Calculated properties

1. ZnNiAs in #216, neutral V_{As}, 24-atom cell: PBEsol average DOS within approximately ±0.4 eV of the Fermi level 0.444 states/eV per atom